DFT results

| Compound | Symmetry | Functional | Remark | ΔE_f [eV atom⁻¹] |
|---|---|---|---|---|
| tetragonal Pt-Ag-Cu compound PtAgCu2 | I4/mmm | r²SCAN+SOC | doubtful: it includes the strain energy of another functional's geometry | 0.0 |